Q: What does BEEF-vdW give for Si at the Nb position (next to 5 Au and 9 Nb) in Nb3Au2 in I4/mmm, No. 139 (x_Si = 3.7%)?
A: The mean density of states in a window of roughly ±0.4 eV centred on E_F is 0.663 states/eV per atom.

Task: estimate the N12 result for Ni at the Pd position in Nb6VPd in I4/mmm, No. 139 (1 out of 4).
Answer: mean density of states in a window of roughly ±0.4 eV centred on E_F 1.108 states/eV per atom